First-principles data

Si vacancy with added H near the interface of SiO2 on the polar faces of 4H-SiC, 3.2 Å into the 4H-SiC from interface 1, the Si face, (0001), of 4H-SiC against SiO2 / HSE06 (remark: one site in one model; this method missed its lab check) / isotropic hyperfine constant a_iso for C-13 on the atom carrying the most spin, charge state -2 107.7 MHz